According to EAM (force field), the Co-Fe compound CoFe [No. 12] (ε_biax = -1.5% in the (001) plane) has a ΔE vs. the undeformed cell of 3.074 meV/atom and a mean in-plane normal stress in the tension-positive convention of -3.234 GPa.
According to DFT-LDA, ruthenium palladium silicide (RuPdSi₄) [No. 166] has a cell volume per atom of 15.1 Å3/atom.
At the MS1 level, the Ti-Mn-Ir-Pd compound TiMnIrPd [No. 131] shows a net spin moment of 0.96 μ_B/atom.
At the rVV10 level, C₂H₆IP [No. 61] shows an electron effective mass m* of 1.51 m₀.
At the MS-PBEl level, hexagonal WO3 [P6/mmm] (-1% biaxial strain in the (11-20) plane) (remark: doubtful) shows a harmonic mean of the directional hole effective masses of 1.825 m₀.
At the GGA-PBEsol level, the Ti-Nb-Ni-Zn compound TiNbNi₂Zn₂ [No. 164] (ε_biax = +0.75% in the (0001) plane) shows a cell volume per atom of 13.3 Å3/atom.
At the r²SCAN level, K₂NaGeOF₅ [No. 107] (ε_biax = +1.5% in the (110) plane) shows an electron effective mass m* of 0.58 m₀.
At the TPSSh level, rubidium silver hafnium sulfide (Rb₂Ag₂HfS₄) [No. 21] shows a cell volume per atom of 28.3 Å3/atom.